Simulation summary

With HSE, we obtain for an O vacancy with added H near the interface of orthorhombic Hf0.5Zr0.5O2(100) on amorphous SiO2 (1.8 Å into the orthorhombic Hf0.5Zr0.5O2 from interface 2) (remark: one site in one model; a metastable level; the passivant doesn't stay bonded at the defect; its depth differs with its charge; this method missed its lab check) a transition level above valence band of orthorhombic Hf0.5Zr0.5O2 (+3/+2) of 3.55 eV and a transition level above valence band of orthorhombic Hf0.5Zr0.5O2 (+2/+1) of 2.56 eV.

Calculations on the oxygen-vacancy–hydrogen complex near the interface of o-Hf$_{0.5}$Zr$_{0.5}$O$_2$(100) grown on a-Al$_2$O$_3$ (0.0 angstroms inside the Al$_2$O$_3$ (amorphous) from interface 1) with HISS (remark: one site in one model; a metastable level in HSE06; the same calculation in HSE06 missed its lab check) yield a transition level above valence band of orthorhombic Hf0.5Zr0.5O2 (+1/0) of 5.81 eV and a transition level above valence band of orthorhombic Hf0.5Zr0.5O2 (0/-1) of 5.81 eV.